Simulation summary

According to ωB97M-V//ωB97X-D3(BJ), the gas-phase dissociative ionization e⁻ + HfCp2(OMe) → HfCp(OMe) + Cp⁺ + 2 e⁻ (remark: not checked against measurements; spin-contaminated) has a thermochemical threshold energy at 0 K of 12.64 eV.